{"compound": "2H-CuInO2", "space_group": "P63/mmc", "method": "PBE+D4", "remark": "doubtful: it includes the strain energy of another functional's geometry", "energy relative to the P4mm structure [meV/atom]": -399.5}
{"compound": "cubic PbTiO3", "space_group": "Pm-3m", "system": "started as Pmmm", "method": "revPBE", "remark": "doubtful: it includes the strain energy of another functional's geometry", "energy relative to the P4mm structure [meV/atom]": 36.96}